{"compound": "entrance-channel complex of the gas-phase RuH₂Cl₂ + AlH₃ → RuH₃Cl + AlH₂Cl exchange reaction", "system": "triplet spin state", "method": "ωB97X-D3(BJ)", "Mayer bond order (MBO) of the additional H–Al bond linking the reactants": 0.42, "net Hirshfeld charge on the first reactant moiety [e]": -0.23, "Nα − Nβ on the first reactant fragment": 1.84}